DFT results

Co [Fm-3m], H migration by the interstitial mechanism, ferromagnetic, no tunneling
functional: r²SCAN + harmonic transition-state theory on rescaled RPBE geometries and vibrations
remark: the same calculation in RPBE missed its lab check on activation energies; this functional tends to overestimate metals' moments
log10 diffusivity (m²/s, T = 100 °C): -14.6
log10 diffusivity (m²/s, T = 400 °C): -10.8
log10 diffusivity (m²/s, T = 800 °C): -9.1
Arrhenius activation energy E_a of diffusion at 400 °C: 0.62 eV
log₁₀[D₀/(m² s⁻¹)] at 400 °C: -6.2

alpha-AlF3 [R-3c], B on Al's site
functional: r²SCAN
number of unpaired electrons (q = +1): 1
number of unpaired electrons (q = 0): 0.0
number of unpaired electrons (q = -1): 1
m_loc(B), q = -1, PAW-sphere projection: 0.52 Bohr magnetons

the gas-phase silylation SiH3N(CH3)2 + SiH2Cl2 → SiH3SiHCl2 + HN(CH3)2
functional: ωB97M-V//ωB97X-D3(BJ)
remark: not checked against measurements
Δ‡H at 298 K (singlet PES, referenced to separated reactants): 134.1 kJ/mol

a (101) superlattice of rutile TiO2 and SiO2, 1 and 1 cation planes in turn, stress-free, space group P21
functional: r²SCAN+rVV10
remark: not checked against measurements
O character of the VBM: 0.99
normalised weight w_Ti at the conduction band edge: 0.86
normalised weight w_O at the conduction band edge: 0.10

a-InGaZnO4 at a low density of 5.24 g/cm³, Ga atom (bonded to 4 O at 1.83 to 1.90 Å), quenched structure 7, no defects
functional: LAK on r²SCAN geometries
remark: such values missed their lab check; a learned potential made the glass
⁷¹Ga quadrupole coupling constant (C_Q): -16.0 MHz

β-gallium oxide, C substitutional on Ga (C_{Ga}), 4i site, CN = 4 (O), mean d = 1.85 Å
functional: DD-RSH-CAM + a hydrogenic model with r²SCAN's band mass
remark: the host's gap may be too wide; this method missed its lab check
(0/+) CTL above the VBM: 5.72 eV
(0/+) CTL below the CBM: 0.03 eV

conversion of adsorbed CH3C(C)C(CH2)CH2 and adsorbed oxygen into adsorbed CH3C(C)C(CH)CH2 and adsorbed OH on Ru(10-15)
functional: RPBE//rev-vdW-DF2
remark: a much lower path may exist
energy barrier measured from the isolated adsorbed reactants: 2.19 eV

amorphous SiO2 surface with OH at an areal density of 4.1 nm⁻², Ru atom (in a molecule with no bond to the surface; bonded to 8 C) of intact adsorbed RuCpEt(CO)2, adsorbate coverage of 0.69 per nm²
functional: r²SCAN ΔSCF on r²SCAN+rVV10 geometries
remark: not checked against measurements; one small patch, and a learned potential made the glass; the surface is metastable, as it has a lower form; less sure for a transition metal in a compound
core-level Ru 3d5/2 binding-energy shift (relative to Ru bonded to 8 C in gaseous RuCpEt(CO)2): -0.39 eV
initial-state part of the Ru 3d5/2 shift (relative to Ru bonded to 8 C in gaseous RuCpEt(CO)2): 0.35 eV
final-state (screening) part of the Ru 3d5/2 shift (relative to Ru bonded to 8 C in gaseous RuCpEt(CO)2): -0.74 eV

single F-for-O substitution in an amorphous oxide with cation composition In:Ga:Zn = 1:3:2, O site with d(O–Ga) = 1.89 Å and d(O–Zn) = 1.99, 1.99, 2.00 Å in the defect-free cell, ε_F at CBM, μ = ½E(F2) and ½E(O2)
functional: HSE06
remark: a learned potential made the glass; not checked against measurements; one site in one model
formation energy in charge state +1: -0.51 eV

bixbyite indium oxide [Ia-3, no. 206], Mo substitutional on In (Mo_{In}), charge +3, on the In site with 6 O at 2.13 to 2.23 Å, atom: In with 6 O at 2.13 to 2.42 Å, 3.5 Å from the defect
functional: HSE06 ΔSCF on r²SCAN geometries
remark: such values missed their lab check, which had only other elements
In 3d binding energy shift with respect to the corresponding site in the pristine bulk: 1.23 eV
ΔE_B(In 3d) relative to the perfect-crystal In site average: 1.18 eV

single Mg atom adsorbed on Cu(100)
functional: GGA-PBEsol
remark: the same calculation in r2SCAN+rVV10 missed its lab check on metal adatoms
ΔE_ads from the free atom (negative = exothermic): -1.972 eV

gas-phase dissociation BMe2(NMe3) → BMe2 + NMe3
functional: ωB97M-V//ωB97X-D3(BJ)
remark: not checked against measurements
bond dissociation energy (BDE) at 0 K: 1.00 eV

clean germanium (001) surface with a 2×1 reconstruction, reaction SiH4(g) → SiH3* + H* (dissociative adsorption) at neighbouring atoms of two dimers in one row (bare Ge and bare Ge), A = 2.56 nm² per surface cell
functional: rev-vdW-DF2//r²SCAN+rVV10
remark: not checked against measurements
E_ads of the unreacted molecule (negative = bound): -0.28 eV
energy change on going from the separated reactants to the product: -0.98 eV

one tantalum atom incorporated on the cobalt sublattice of CoAl at 2.1 Å below the Al/Co-terminated (110) face
functional: RPBE on rescaled rev-vdW-DF2 geometries
remark: the same calculation in rev-vdW-DF2 missed its lab check on pure metals
E_sub (Ta from Ta(s), Co to FM Co(s)): 1.32 eV

3C-SiC [F-43m], Pt on C's site, neutral, 1e20 defects/cm³
functional: PBEsol (partly with r²SCAN force constants) + T-matrix and Boltzmann transport
remark: the same calculation in r2SCAN missed its lab check; from a small supercell, whose images affect the defect strongly
average phonon-defect scattering rate at 2 THz due to the mass difference only: 5.7 ns⁻¹
average phonon-defect scattering rate at 3 THz due to the mass difference only: 96 ns⁻¹
average phonon-defect scattering rate at 4 THz due to the mass difference only: 820 ns⁻¹
average phonon-defect scattering rate at 6 THz due to the mass difference only: 110 ns⁻¹
average phonon-defect scattering rate at 8 THz due to the mass difference only: 65 ns⁻¹
average phonon-defect scattering rate at 12 THz due to the mass difference only: 95 ns⁻¹

polar Pca2₁ Hf0.5Zr0.5O2 containing Gd on 12.5% of cation sites together with compensating O-site vacancies on 3.12% of O sites, (001) film, -2% biaxial strain, one Hf14Zr14Gd4O62 SQS
functional: HSE06 on r²SCAN+rVV10 geometries
remark: not checked against measurements; 4f levels left out
calculated E_gap (counting any defect levels): 5.4 eV

dissociative ionization of gaseous IrCl(CO)3 to IrCl(CO)2⁺ + CO + 2e⁻ by electron impact
functional: ωB97M-V//ωB97X-D3(BJ)
remark: not checked against measurements
thermodynamic threshold energy at 0 K: 10.72 eV

amorphous multicomponent oxide with In, Ga and Zn cations in a mole ratio of 2:1:1, In atom (with a share of the trapped electrons; neighbours O at 2.10, 2.19, 2.20 and 2.24 Å; nearest metal In at 2.99 Å; 2.86 Å from the defect) at interstitial H (charge -1; as a hydroxyl; nearest metals Ga at 2.3 Å, Zn at 2.5 Å, In at 2.7 Å, In at 2.8 Å and Zn at 2.8 Å)
functional: HSE06 on r²SCAN geometries
remark: such values missed their lab check, which had only other elements; a learned potential made the glass; it may ionize in a larger cell; metals trap two of the electrons, and in HSE06 such forms are almost never as stable as charge +1; includes a lasting rearrangement of the glass
C_Q (e²qQ/h) of ¹¹⁵In: 142 MHz
electric field gradient asymmetry parameter: 0.55

gaseous SiH(NMe2)3, name: tris(dimethylamino)silane (3DMAS)
functional: r²SCAN-D4//ωB97X-D3(BJ)
remark: not checked against measurements
IE_v: 7.12 eV
first adiabatic ionization energy: 6.90 eV

gaseous AlH(OMe)⁺, singlet, cation of: hydrido(methoxo)aluminium
functional: ωB97X-D3(BJ)
Al Hirshfeld charge: 1.08 e
Hirshfeld net atomic charge of the lone H substituent at the central Al: -0.02 e
Hirshfeld partial charge on the methoxido ligand: -0.06 e

α-Al2O3 [R-3c], Ge on Al's site next to a vacancy of Al, charge -1, spin 1/2, about C1 symmetry, nucleus: Al with 6 O at 1.86 to 1.94 Å, 1.89 Å from the atom with the most spin
functional: PBEsol on HSE06 geometries
²⁷Al quadrupolar coupling constant: -2.89 MHz
local spin population from Voronoi analysis: -0.003 electrons

Si-N bond breaking by acid hydrolysis (H3O⁺ in water, Si3N4 cluster model Si(NH2)2F-NHSiH3), no further explicit waters, etchant at 1 mol/L, an alternative to the lowest path found, associative path
functional: DLPNO-CCSD(T)/CBS//B3LYP-D4 plus ωB97M-V/SMD solvation
remark: this method missed its lab check; with so few waters the separated reactants lie too high, so the etchant seems too reactive; ωB97M-V's Si-N barriers are far below those from measured etch rates
Gibbs free energy barrier at 25 °C (largest rise from the reactants or any preceding minimum): 147.5 kJ/mol

GaN (wurtzite), Sc content 41.7% of all cation sites, adjacent basal planes filled in turn by Sc, σ = 0, Ga28Sc20N48 supercell
functional: LDA
remark: the same calculation in r2SCAN+rVV10 missed its lab check
ε∞ (E ⊥ c): 6.35
ε_∞,∥: 6.38

gaseous Ta(iPr)Cl3, name: trichloro(isopropyl)tantalum
functional: ωB97M-V//ωB97X-D3(BJ)
remark: not checked against measurements
AEA: 1.45 eV

one He atom on free-standing pristine graphene
functional: rev-vdW-DF2 on r²SCAN+rVV10 geometries
remark: r2SCAN+rVV10 missed its lab check on the few such cases measured
E_ad at the equilibrium physisorption distance (negative means bound): -0.024 eV

Ti2InN MAX phase, r2SCAN lattice parameters and atomic positions
functional: r²SCAN
G/A (ballistic) across (0001): 0.476 ×10¹⁵ S/m²
G/A (ballistic) across (10-10): 0.415 ×10¹⁵ S/m²
G/A (ballistic) across (11-20): 0.416 ×10¹⁵ S/m²
G/A (ballistic) across (10-11): 0.423 ×10¹⁵ S/m²

elementary step SiH2N(CH3)2* → N(CH3)2* + SiH2* on Si-terminated RhSi(011) in the MnP structure (b < a < c setting)
functional: RPBE//rev-vdW-DF2
remark: not checked against measurements
energy of reaction with all species adsorbed separately: 0.36 eV

wurtzite-phase Al0.67Sc0.33N (0001) layer between two grounded Si-terminated NiSi2 (111) contacts, 8 cation planes thick, ordered alloy with zigzag chains of the rarer cation, fluorite-type NiSi2 strained to fit the film, abrupt single-domain model, polarized from bottom to top, with one N moved from the film's outermost layer into the electrode at the top interface, one per 83 Å², neutral cell, planes counted from the interface that the polarization points away from
functional: r²SCAN+rVV10
remark: not checked against measurements
shift of the local bands in cation layer 7 caused by the defect, measured from the Fermi energy: -0.38 eV
shift of the local bands in cation layer 8 caused by the defect, measured from the Fermi energy: -0.26 eV

thermal ALD of Rh on Rh(111) from RhF6, then H2, doses: 10 Pa for 2 s then 100 Pa for 10 s, with 5 s purges
functional: a mean-field microkinetic model on RPBE//rev-vdW-DF2 (worse than guessing on published processes)
remark: this model missed its lab check; saturation is unsure, as dense layers rebuild the surface; near this end, etching may be this functional's error
ALD window upper limit (scan range 50–400 °C): 325 °C

gas-phase electron-impact dissociative ionization e + SnO(OH)2 → Sn(OH)2⁺ + O + 2e
functional: CCSD(T)//ωB97X-D3(BJ)
remark: not checked against measurements
thermodynamic threshold energy at 0 K: 12.06 eV

amorphous MoO3 with 4.1 OH per nm² (a model of molybdenum's native oxide), reaction O-H* + MoO2Cl2 → O-MoO2Cl* + HCl at a full inhibitor layer of 3-hexyne (bound by hexyne + H* → C6H11*; 2.7 per nm²), 1.46 nm² cell, gas at 10 Pa
functional: transition-state theory on optB88-vdW//r²SCAN+rVV10
remark: not checked against measurements; from a constrained structure, not a true saddle; one patch of a glass that a learned potential made; the products lie above the transition state; the separated products may be too high; with estimated vibrations
log10 of the net turnover frequency in s⁻¹ at 250 °C, neglecting competing reactions: -1.7
log10 of the net turnover frequency in s⁻¹ at 400 °C, neglecting competing reactions: -1.4
log10 of the net turnover frequency in s⁻¹ at 550 °C, neglecting competing reactions: -1.3

cyclo[CH2CHCHCHCHCH]* → C6H6* + H* on Mo(111)
functional: optB88-vdW//rev-vdW-DF2
remark: not checked against measurements
energy of reaction with all species adsorbed separately: -0.53 eV